DFT results

With SevenNet-0 (machine-learned potential), we obtain for magnesium tin zinc oxide (MgSnZn2O4) in C2/m a Voigt–Reuss–Hill shear modulus of 29.36 GPa, a VRH Young's modulus of 79.29 GPa, a Voigt-Reuss-Hill Poisson ratio ν_VRH of 0.350, an aggregate compressional wave velocity VP of 4.698 km s⁻¹, a transverse wave speed cT in a polycrystalline solid of 2.256 km s⁻¹ and a Debye temperature from elastic wave velocities of 328.5 K.

Calculations on scandium arsenide (ScAs) in Fm-3m (lattice parameters set to ScSb values) with PET-OMAD-S (machine-learned potential) yield a Voigt–Reuss–Hill shear modulus of 31.38 GPa, a VRH Young's modulus of 73.30 GPa, an elastic stiffness c11 of 70.50 GPa, an elastic stiffness c12 of 19.94 GPa, an elastic stiffness c44 of 36.26 GPa and a Voigt-Reuss-Hill Poisson ratio ν_VRH of 0.168.

With PET-OMat-S (machine-learned potential), we obtain for palladium ruthenium silicide (PdRuSi) in P-62m a Voigt–Reuss–Hill shear modulus of 52.77 GPa, a VRH Young's modulus of 145.5 GPa, an elastic stiffness c11 of 258.0 GPa, an elastic stiffness c12 of 196.5 GPa, an elastic stiffness c13 of 173.8 GPa and an elastic stiffness c33 of 219.3 GPa.

In the lab, CsCl (CsCl type, Pm-3m) shows a Poisson's ratio of 0.266 (298 K, Hill average from single-crystal constants, ultrasonic pulse). In the lab, CsCl (Pm-3m) shows a shear modulus of 10.1 GPa. In the lab, CsCl (cubic, Pm-3m) shows a Young's modulus of 25 GPa (293 K, polycrystal average from single-crystal data). Calculations on B1 CsCl with PET-OMat-S (machine-learned potential) yield a Voigt–Reuss–Hill shear modulus of 6.14 GPa, a VRH Young's modulus of 15.88 GPa, an elastic stiffness c11 of 27.31 GPa, an elastic stiffness c12 of 5.55 GPa, an elastic stiffness c44 of 4.10 GPa and a Voigt-Reuss-Hill Poisson ratio ν_VRH of 0.293.

With PET-OMAD-S (machine-learned potential), we obtain for CdHgSTe in Pmm2 a Voigt–Reuss–Hill shear modulus of 12.71 GPa, a VRH Young's modulus of 35.03 GPa, a Voigt-Reuss-Hill Poisson ratio ν_VRH of 0.379, an aggregate compressional wave velocity VP of 3.126 km s⁻¹, a transverse wave speed cT in a polycrystalline solid of 1.382 km s⁻¹ and a Debye temperature from elastic wave velocities of 150.3 K.

With MACE-MPA-0 (machine-learned potential), we obtain for iron scandium oxide (FeScO3) in R32 (remark: not the ground state) a Voigt–Reuss–Hill shear modulus of 68.27 GPa, a VRH Young's modulus of 180.9 GPa, an elastic stiffness c11 of 285.1 GPa, an elastic stiffness c12 of 145.2 GPa, an elastic stiffness c13 of 116.6 GPa and an elastic stiffness c33 of 238.7 GPa.

With SevenNet-l3i5 (machine-learned potential), we obtain for gallium aluminum arsenide (Ga2AlAs3) in Imm2 a Voigt–Reuss–Hill shear modulus of 29.27 GPa and a VRH Young's modulus of 75.79 GPa.

Calculations on Cd2Zn3S4Se in R3m with PET-OMAD-S (machine-learned potential) yield a Voigt–Reuss–Hill shear modulus of 24.25 GPa, a VRH Young's modulus of 64.71 GPa, an elastic stiffness c11 of 96.67 GPa, an elastic stiffness c12 of 49.94 GPa, an elastic stiffness c13 of 42.74 GPa and an elastic stiffness c33 of 124.0 GPa.

Calculations on Ta2TiC2 in R-3m with PET-OMat-S (machine-learned potential) yield a Voigt–Reuss–Hill shear modulus of 134.6 GPa, a VRH Young's modulus of 339.4 GPa, an elastic stiffness c11 of 436.1 GPa, an elastic stiffness c12 of 115.8 GPa, an elastic stiffness c13 of 144.2 GPa and an elastic stiffness c33 of 446.0 GPa.

With PET-OMat-S (machine-learned potential), we obtain for Ga3PAs2 in I-4m2 a Voigt–Reuss–Hill shear modulus of 40.48 GPa, a VRH Young's modulus of 100.3 GPa, an elastic stiffness c11 of 125.9 GPa, an elastic stiffness c12 of 21.14 GPa, an elastic stiffness c13 of 44.66 GPa and an elastic stiffness c33 of 102.3 GPa.

With MACE-MPA-0+D3(BJ) (machine-learned potential), we obtain for In4PN3 in P-43m a Voigt–Reuss–Hill shear modulus of 36.29 GPa, a VRH Young's modulus of 98.44 GPa, an elastic stiffness c11 of 142.6 GPa, an elastic stiffness c12 of 100.0 GPa, an elastic stiffness c44 of 51.88 GPa and a Voigt-Reuss-Hill Poisson ratio ν_VRH of 0.356.

Calculations on tantalum lead sulfide (Ta3PbS6) in P6_3/mcm with MACE-MPA-0 (machine-learned potential) yield a Voigt–Reuss–Hill shear modulus of 33.64 GPa, a VRH Young's modulus of 86.76 GPa, an elastic stiffness c11 of 159.1 GPa, an elastic stiffness c12 of 67.64 GPa, an elastic stiffness c13 of 26.89 GPa and an elastic stiffness c33 of 93.80 GPa.

Calculations on Li2PbSb2O7 in I4/mmm with MACE-MPA-0 (machine-learned potential) yield a Voigt–Reuss–Hill shear modulus of 68.53 GPa, a VRH Young's modulus of 169.8 GPa, an elastic stiffness c11 of 241.4 GPa, an elastic stiffness c12 of 82.35 GPa, an elastic stiffness c13 of 69.62 GPa and an elastic stiffness c33 of 117.5 GPa.

Calculations on In5AsSb4 in Imm2 with SevenNet-0+D3(BJ) (machine-learned potential) yield a Voigt–Reuss–Hill shear modulus of 11.75 GPa, a VRH Young's modulus of 32.30 GPa, a Voigt-Reuss-Hill Poisson ratio ν_VRH of 0.375, an estimated Vickers hardness (empirical correlation) of 1.774 GPa, an aggregate compressional wave velocity VP of 3.235 km s⁻¹ and a transverse wave speed cT in a polycrystalline solid of 1.447 km s⁻¹.

Calculations on CdBrI in P-4m2 (lattice parameters set to HgBrI values) with PBE+D3(BJ) yield a Voigt–Reuss–Hill shear modulus of 5.07 GPa, a VRH Young's modulus of 13.60 GPa, an elastic stiffness c11 of 30.72 GPa, an elastic stiffness c12 of 6.33 GPa and an elastic stiffness c13 of 11.73 GPa.

Calculations on AgCuS in Cmcm with PBE+D3(BJ) yield a Voigt–Reuss–Hill shear modulus of 17.40 GPa, a VRH Young's modulus of 46.98 GPa, a Voigt-Reuss-Hill Poisson ratio ν_VRH of 0.350, an aggregate compressional wave velocity VP of 3.417 km s⁻¹ and a transverse wave speed cT in a polycrystalline solid of 1.642 km s⁻¹.

Calculations on Ge2Si in Imm2 with GGA-PBE yield a Voigt–Reuss–Hill shear modulus of 53.03 GPa and a VRH Young's modulus of 126.7 GPa.

With PET-MAD-S 1.6 (machine-learned potential), we obtain for erlichmanite (OsS2) a Voigt–Reuss–Hill shear modulus of 135.4 GPa, a VRH Young's modulus of 323.6 GPa, an elastic stiffness c11 of 442.7 GPa, an elastic stiffness c12 of 43.76 GPa, an elastic stiffness c44 of 104.0 GPa and a Voigt-Reuss-Hill Poisson ratio ν_VRH of 0.195.

With MACE-MPA-0 (machine-learned potential), we obtain for Ga2Al3Sb4As in R3m a Voigt–Reuss–Hill shear modulus of 25.71 GPa, a VRH Young's modulus of 66.30 GPa, an elastic stiffness c11 of 91.47 GPa, an elastic stiffness c12 of 35.08 GPa, an elastic stiffness c13 of 29.80 GPa and an elastic stiffness c33 of 99.60 GPa.

With SevenNet-l3i5 (machine-learned potential), we obtain for Ti3Co3GeSi2 in P-62m a Voigt–Reuss–Hill shear modulus of 67.08 GPa, a VRH Young's modulus of 176.0 GPa, an elastic stiffness c11 of 226.2 GPa, an elastic stiffness c12 of 107.8 GPa, an elastic stiffness c13 of 122.3 GPa and an elastic stiffness c33 of 247.7 GPa.

With PET-OMat-S (machine-learned potential), we obtain for Cd5Se4Te in I-4m2 a Voigt–Reuss–Hill shear modulus of 15.16 GPa, a VRH Young's modulus of 40.61 GPa, an elastic stiffness c11 of 67.10 GPa, an elastic stiffness c12 of 23.80 GPa, an elastic stiffness c13 of 36.02 GPa and an elastic stiffness c33 of 53.80 GPa.

With MACE-MPA-0 (machine-learned potential), we obtain for HfTa3C2P2 in P3m1 a Voigt–Reuss–Hill shear modulus of 96.61 GPa, a VRH Young's modulus of 254.0 GPa, an elastic stiffness c11 of 351.1 GPa, an elastic stiffness c12 of 141.7 GPa, an elastic stiffness c13 of 175.2 GPa and an elastic stiffness c33 of 375.2 GPa.

With GGA-PBE, we obtain for Ca2NCl in P-3m1 a Voigt–Reuss–Hill shear modulus of 27.66 GPa, a VRH Young's modulus of 71.02 GPa, an elastic stiffness c11 of 118.0 GPa, an elastic stiffness c12 of 38.24 GPa and an elastic stiffness c13 of 12.85 GPa.

Calculations on lead zirconium tin oxide (Pb2ZrSnO6) in R3m with SevenNet-l3i5 (machine-learned potential) yield a Voigt–Reuss–Hill shear modulus of 49.05 GPa, a VRH Young's modulus of 128.7 GPa, an elastic stiffness c11 of 209.7 GPa, an elastic stiffness c12 of 84.18 GPa, an elastic stiffness c13 of 67.74 GPa and an elastic stiffness c33 of 176.7 GPa.